GGA-PBEsol predicts that orthorhombic Li2Sr2CTe in Pmn2_1 has a lattice constant a of 4.110 Å, a lattice constant b of 7.515 Å, a lattice constant c of 8.452 Å, a density of 4.183 g/cm³, a mean distance to the nearest neighbour of 2.526 Å and a shortest distance between two atoms of 2.223 Å.
GGA-PBEsol gives a neutral Y vacancy in AlB2-type YB2 in P6/mmm (24-atom cell) a density of states within about 0.4 eV of the Fermi level of 0.317 states/eV per atom.